Computed values

Cd3MgO8Zn4 [Pm, No. 6], +2.25% axial strain along [001] at fixed cross-section
functional: DFT-PBEsol
mean distance to the nearest neighbour: 2.030 Å
shortest distance from O to its first shell of neighbours: 1.957 Å
longest distance from O to its first shell of neighbours: 2.239 Å

MoS2Se2W [P-6m2, No. 187], (0001)-plane biaxial strain: +1%, cell clamped out of plane
functional: r2SCAN+D3(BJ)-ATM
energy relative to the unstrained cell: 3.188 meV/atom
mean in-plane stress, positive in tension: 2.578 GPa